Calculated properties

compound & symmetry & system & functional & remark & defect formation energy [eV] \\
\hline
TaW2 & Fmmm & neutral W-on-Ta antisite, under -1.2% of biaxial strain in the (001) plane ({110} on the underlying cubic axes), 36-atom cell, Ta-rich & PBE & - & -0.05 \\
ordered Hf$_{0.5}$Ti$_{0.5}$N & Pmmn & V$_{N}^{×}$ (next to 2 Hf and 4 Ti), 32-atom supercell, referenced to the pure elements & PBE & doubtful: it includes the strain energy of another functional's geometry & 3.43 \\
KZnLaH$_{6}$ (potassium zinc lanthanum hydride) & P3m1 & V$_{H}^{×}$ (site 2 of 2), 54-atom supercell, referenced to the pure elements & r2SCAN & - & 1.18 \\
ordered Hg$_{0.5}$Zn$_{0.5}$S & R3m & V$_{Hg}^{×}$, 28-atom supercell, referenced to the pure elements & PBEsol & - & 2.20 \\
Sb$_{2}$SSeI$_{2}$ & Pmn2$_{1}$ & S$_{i}^{×}$, 24-atom supercell, referenced to the pure elements & LDA & - & 1.07 \\
2H delafossite CuGaO$_{2}$ & - & Ga$_{Cu}^{×}$, 32-atom supercell, referenced to the pure elements & PET-OMat-S (machine-learned potential) & - & 0.26 \\
ZrHfCN & R3m & Hf$_{Zr}^{×}$, 28-atom supercell, referenced to the pure elements & MACE-MPA-0 (machine-learned potential) & - & -0.23 \\
Mg$_{2}$ZnPAs & P3m1 & As$_{Zn}^{×}$, 30-atom supercell, referenced to the pure elements & PBEsol & doubtful: it includes the strain energy of another functional's geometry & 1.95 \\
ordered In$_{0.5}$Ga$_{0.25}$Al$_{0.25}$N & I$\bar{4}$ & Al$_{Ga}^{×}$, 32-atom supercell, referenced to the pure elements & PBE & - & -1.82 \\
In$_{2}$NP & R3m & V$_{In}^{×}$ (next to 1 N), 28-atom supercell, referenced to the pure elements & PET-OMat-S (machine-learned potential) & - & 1.87 \\
ordered W$_{0.5}$Mo$_{0.5}$Al$_{5}$ & P312 & V$_{Al}^{×}$ (site 5 of 5), 36-atom supercell, referenced to the pure elements & PET-OMAD-S (machine-learned potential) & - & 1.57 \\
Sc$_{5}$InN$_{6}$ (scandium indium nitride) & P2/m & In$_{Sc}^{×}$ (site 3 of 3), 24-atom supercell, referenced to the pure elements & PET-OMat-S (machine-learned potential) & - & 4.62 \\